Calculated properties

| Crystal | Theory | GB energy [J/m^2] | Excess free volume [Å] | Specific GB resistivity γ [fΩ m²] |
|---|---|---|---|---|
| Ru (11$\bar{2}$3) grain boundary | r2SCAN | 1.868 | 0.291 | 0.654 |